Computed values

compound, space group, case, theory, ionization potential [eV], experiment
Bi2Te3 (dibismuth tritelluride), R-3m, "free-standing 2D crystal, 2L", PBE+D3(BJ), 4.97, Bi2Te3 (R-3m): ionisation energy 5.3 eV (photoemission threshold)